Computed values

Formula; Symmetry; Functional; Result
Tl2CdUBr8; P2/m; hybrid DFT (HSE06); calculated E_g 2.7 eV
K2CaCu6O2(AsO4)4; C2; r2SCAN+U; "K 3p orbital occupancy per atom 6.0; mean energy of the filled potassium 3p states measured from the valence band edge -12.36 eV; Cu 3d orbital occupancy per atom 9.2; mean energy of the filled copper 3d states measured from the valence band edge -3.57 eV; As 4s orbital occupancy per atom 0.5; mean energy of the filled arsenic 4s states measured from the valence band edge -9.18 eV"